compound	symmetry	method	share of the lattice thermal conductivity that is tunnelling between modes at 600 K by the Boltzmann equation in r2SCAN+U [%]	mean width of the phonons, as a share of their frequency, at 600 K by the Boltzmann equation in r2SCAN+U [%]
LaCrO3	Pnma	Boltzmann equation in r2SCAN+U	18.56	4.19
Ruddlesden-Popper Sr3Fe2O6	I4/mmm, tetragonal	Boltzmann equation in r2SCAN+U	20.89	6.54